Simulation summary

Crystal, Method, Remark, "Site-exchange rate per path with a top-layer atom, 25 °C [s⁻¹]", "Site-exchange rate per path with a top-layer atom, 100 °C [s⁻¹]", "Site-exchange rate per path with a top-layer atom, 250 °C [s⁻¹]", "Site-exchange rate per path with a top-layer atom, 400 °C [s⁻¹]"
isolated W adatom on Cu(111) with 25% Sn in the top layer, transition-state theory on PBEsol with r2SCAN+rVV10's prefactor, "not checked against measurements; the adatom is metastable, as it's lower once it enters or rearranges the surface; functionals disagree on its spin; the added element's arrangement is assumed; the prefactor is assumed, and may be tenfold off", 1.6e-05, 0.044, 380, 58000